Sr2BiTaO6 (space group Pmm2), at 6 GPa
functional: r2SCAN meta-GGA
calculated smallest valence-to-conduction band gap at the same k-point: 2.473 eV

ordered Na0.5Li0.5NbO3 (space group R3, no. 146), at 4.5 GPa
functional: PBE0@PBE
calculated smallest valence-to-conduction band gap at the same k-point: 5.872 eV

YGa2AlN4 (space group Pm)
functional: HSE03
calculated smallest valence-to-conduction band gap at the same k-point: 2.929 eV

ordered Al0.25In0.75Sb0.25P0.75 (space group R3m, no. 160)
functional: PBE0@PBE
calculated smallest valence-to-conduction band gap at the same k-point: 1.551 eV

Ca2TeSe (space group P4mm), P4mm order with 50% unlike pairs
functional: PBE+D3(BJ)
calculated smallest valence-to-conduction band gap at the same k-point: 1.625 eV

Na2LiClBr2 (space group P3m1, no. 156), biaxially strained by -2% in the (0001) plane
functional: PBE+D3
calculated smallest valence-to-conduction band gap at the same k-point: 4.263 eV

Pb3HfTi2O9 (space group Cm, no. 8)
functional: DFT (PBE)
calculated smallest valence-to-conduction band gap at the same k-point: 2.391 eV

δ-HAlO2 (space group Pmn2_1, no. 31)
functional: GW (G₀W₀@PBE)
calculated smallest valence-to-conduction band gap at the same k-point: 8.312 eV